Computed values

Within rev-vdW-DF2, In2PdZr [P4/mmm] is found to have a computed band gap of 0.00 eV.

A niobium-for-zirconium substitution in TaZrK2O6 [Fm-3m] (1 in 4) was studied in r2SCAN meta-GGA, where its length of lattice vector a equals 8.139 Å, its avg. dopant–NN distance (6 neighbors) equals 2.021 Å and its change in average atomic volume equals -1.267 %.

In2Ba3O5Cl2 [I4/mmm] was studied in PBEsol0, where its computed width of the largest electronic gap close to E_F equals 3.582 eV and its computed energy separation between the highest filled and lowest empty states equals 3.582 eV.

Within r2SCAN meta-GGA, a (10-10) thin film of Au4Y2Mg3 (about 8 Å thick (on the ordered crystal's own axes), with Pd for the outermost Au) is found to have a computed band gap of 0.00 eV.

Within r2SCAN meta-GGA, a nickel-for-germanium substitution in TaGe2 (tantalum digermanide) [P3_212] (1 in 18) is found to have a length of lattice vector a of 4.937 Å, a c of 6.769 Å, an avg. dopant–NN distance (10 neighbors) of 2.702 Å and a change in average atomic volume of -0.908 %.

A platinum-for-tin substitution in 4H-stannic sulfide (1 in 8) was studied in r2SCAN+rVV10, where its length of lattice vector a equals 3.644 Å, its avg. dopant–NN distance (6 neighbors) equals 2.405 Å and its change in average atomic volume equals -1.929 %.

Al4Ga3MgSr2 [C222] was studied in r2SCAN meta-GGA, where its length of lattice vector a equals 6.225 Å, its lattice parameter b equals 6.229 Å and its c equals 11.30 Å.

Co4Rh3 [R-3m] was studied in r2SCAN meta-GGA, where its total magnetic moment per atom equals 1.41 Bohr magnetons per atom.

Within HSE06 hybrid DFT, a neutral vanadium monovacancy (12-fold site) in VTiCSi [Pmm2] (32-atom cell) (remark: doubtful: the average over energy may be far from the value at the Fermi level itself, and can even change the other way) is found to have an electronic DOS in a window of about ±0.4 eV centered on the Fermi energy of 0.434 states/eV per atom.

A neutral gold-on-iridium antisite defect (site 3 of 3) in Zn6AuIr5 [Immm] (24-atom cell) was studied in HSE06 hybrid DFT, where its electronic DOS in a window of about ±0.4 eV centered on the Fermi energy equals 0.242 states/eV per atom.

A neutral germanium-on-aluminum antisite defect in AlSr2GeAs [P-1] (30-atom cell, from the pure elements) was studied in DFT (PBEsol), where its formation energy E_f equals 0.37 eV.

A sulfur-for-oxygen substitution (site 3 of 4) in γ-YPS (2.38% S) was studied in HSE06 hybrid DFT, where its length of lattice vector a equals 4.717 Å, its lattice parameter b equals 10.88 Å, its c equals 5.635 Å, its mean shortest interatomic distance from the doping site equals 2.090 Å and its change in average atomic volume equals 1.354 %.

KSnBr3 (potassium tin tribromide) [Cmcm] was studied in PET-OMAD-S (machine-learned potential), where its min. optical phonon freq. at Γ (imag. as negative) equals 14.37 cm^-1.

Within r2SCAN+SOC, the SnInTi4C2 (11-20) surface [P-6m2] (6.2 Å film) is found to have an electronic DOS in a window of about ±0.2 eV centered on the Fermi energy of 0.748 states/eV per atom.

Al3Co7Fe2 [Immm] was studied in EAM (force field), where its bulk modulus B_0 equals 175 GPa.

Within DFT-LDA, Br substituting for Te in Zr6VTe2 [P-62m] (25% Br) is found to have an electronic DOS in a window of about ±0.4 eV centered on the Fermi energy of 0.896 states/eV per atom.